First-principles data

r²SCAN predicts that orthorhombic CoSnPb [Ima2] has a mean bond length at the Pb site for 15-fold coordination of 3.218 Å.

HSE06 predicts that trigonal WMo$_3$S$_6$Te$_2$ [P3m1] (under biaxial strain of +1.2% in the (0001) plane) has a computed lowest direct band-gap energy E$_{dir}$ of 1.508 eV.

PBEsol gives Zn3Al2O6 [R3m] a Debye temperature Θ$_D$ from the average sound velocity of 509.8 K.

PBEsol predicts that tetragonal PdNi$_2$Al [P4/mmm] (at p = 5 GPa) has a density of states within about 0.2 eV of the Fermi energy of 0.881 states/eV per atom, an average Fermi velocity of 2.639 10⁵ m/s, a spin polarization near the Fermi level of -34.99 % and a max. atomic spin moment m$_s$ of 0.294 Bohr magnetons.

OFR2 predicts that tetragonal LaAuZn$_2$Ge [I4mm] (remark: doubtful: it includes the strain energy of another functional's geometry) has a formation energy from the elements of -0.62 eV atom⁻¹.

HSE06 gives triclinic AlGaP$_2$Te$_6$Se$_2$ [P1] a maximum zone-centre phonon frequency ω$_{max}$ of the modelled cell of 420.6 cm⁻¹ and an energy relative to the composition-weighted average of AlPTe$_3$Se and GaPTe$_3$Se in their P1 forms of -0.012 meV per atom.

vdW-DF3-opt2 gives hexagonal YPt$_2$Al$_3$ [P6/mmm] a V/N of 17.4 Å³/atom.

SevenNet-0 (machine-learned potential) predicts that monoclinic Mg$_2$Hg$_2$TeSe$_3$ [Cm] has a VRH shear modulus G of 12.61 GPa, a Hill-averaged Young's modulus of 34.24 GPa, a maximum zone-centre phonon frequency ω$_{max}$ of the modelled cell of 263.9 cm⁻¹, an energy relative to the composition-weighted average of MgHgSe$_2$ and MgHgTe$_2$ in their Cm forms of 7.116 meV per atom, an isotropic Poisson ratio (VRH) of 0.358 and an aggregate compressional wave velocity V$_P$ of 3.200 km s⁻¹.

HSE06 gives cubic Rb$_2$SiCl$_6$ [Fm$\bar{3}$m] a computed bandgap of 4.75 eV.

r²SCAN predicts that tetragonal ordered Cd$_{0.4}$Hg$_{0.6}$Te [I$\bar{4}$m2] (remark: without LO-TO splitting) has an ω$_{max}$(Γ) of 152 cm⁻¹.

PBEsol gives orthorhombic Sc$_4$Sb$_3$Se [Cmmm] a density of states within about 0.2 eV of the Fermi energy of 0.318 states/eV per atom, a VRH shear modulus G of 43.10 GPa, a Hill-averaged Young's modulus of 108.5 GPa, an isotropic Poisson ratio (VRH) of 0.259, an aggregate compressional wave velocity V$_P$ of 4.881 km s⁻¹ and a polycrystalline transverse sound velocity of 2.782 km s⁻¹.

PBEsol predicts that monoclinic Zn$_2$Cd$_3$SeS$_4$ [Cm] has a V/N of 23.0 Å³/atom.

OFR2 gives cubic Sr$_8$IrRu$_3$ [Pm$\bar{3}$m] a density of states within about 0.4 eV of the Fermi energy of 0.945 states/eV per atom.

RPA@PBEsol predicts that tetragonal NiCo$_2$Pt [P4/mmm] (remark: doubtful: it includes the strain energy of another functional's geometry) has a formation energy from the elements of -0.13 eV atom⁻¹.

HSE06 gives cubic SbRh$_3$ [Pm$\bar{3}$m] (under biaxial strain of -1.2% in the (001) plane) a computed bandgap of 0.00 eV.

HSE06 gives orthorhombic Zr$_3$InB$_4$ [Pmmm] a minimum optical phonon frequency ω$_{min}$ at the Γ point (imaginary modes negative) of 123.7 cm⁻¹.

PET-OMAD-S+D3(BJ) (machine-learned potential) predicts that monoclinic ordered As$_2$Se$_{1.5}$Te$_{1.5}$ [Cm] (under biaxial strain of -2% in the (100) plane) (remark: without LO-TO splitting) has an ω$_{max}$(Γ) of 229 cm⁻¹.

LDA gives Sc3InN4 [I4/mmm] (+2% uniaxial strain along [001], other dimensions held) a computed bandgap of 0.54 eV.

r²SCAN gives hexagonal ScTi$_3$ [P6$_3$/mmc] a computed bandgap of 0.00 eV.

r²SCAN predicts that hexagonal Zr$_2$PtPdAl$_2$ [P$\bar{6}$m2] has a density of states within about 0.2 eV of the Fermi energy of 0.565 states/eV per atom, a VRH shear modulus G of 48.68 GPa, a Hill-averaged Young's modulus of 131.1 GPa, an elastic constant C$_{11}$ of 266.0 GPa, an elastic constant C$_{12}$ of 116.6 GPa and an elastic constant C$_{13}$ of 111.7 GPa.

r²SCAN predicts that monoclinic GaAlB$_2$N$_4$ [Pm] (under biaxial strain of -3% in the (010) plane) has a cell length a of 4.483 Å, a b of 2.876 Å, a lattice parameter c of 4.887 Å, a density ρ of 4.594 g/cc, a mean nearest-neighbor separation of 1.642 Å and a shortest N nearest-neighbour distance of 1.510 Å.

r²SCAN predicts that rhombohedral Ni$_3$Sn$_2$Pb [R32] has a V/N of 17.6 Å³/atom.

LDA gives rhombohedral ordered Sn$_{0.125}$Ge$_{0.125}$Si$_{0.75}$ [R3m] (remark: doubtful: it includes the strain energy of another functional's geometry) a formation energy from the elements of 0.07 eV atom⁻¹.

TASK predicts that CuSiSbS [R3m] has a harmonic mean of the directional hole effective masses of 0.329 m₀.

HSE06 gives WPd3 [P63/mmc] (on the lattice of WRh3) a computed bandgap of 0.00 eV.

rev-vdW-DF2 predicts that monoclinic HfZrCo$_2$Zn [C2] has a computed bandgap of 0.00 eV.

PBEsol predicts that triclinic AlGa$_3$PAs$_2$Sb [P1] has a bulk modulus of 68 GPa.

PET-OMat-S (machine-learned potential) gives tetragonal NiCuAl$_2$ [P4/mmm] a bulk modulus of 139 GPa.

r2SCAN+D3(BJ) predicts that trigonal Sr$_2$SI$_2$ [P$\bar{3}$m1] has a formation energy from the elements of -2.31 eV atom⁻¹.

HSE06 predicts that In2GaF5 [I4mm] (+2% uniaxial strain along [110], other dimensions held) has a computed bandgap of 3.46 eV.

r²SCAN predicts that Sc3AlN4 [C2/m] (-0.75% biaxial strain in the (001) plane) has a cell length a of 10.23 Å, a b of 3.090 Å, a lattice parameter c of 5.435 Å, a density ρ of 4.267 g/cc, a mean nearest-neighbor separation of 2.157 Å and a shortest N nearest-neighbour distance of 2.109 Å.

HSE06 gives CuHg2AlS4 [I-42m] a computed bandgap of 1.48 eV.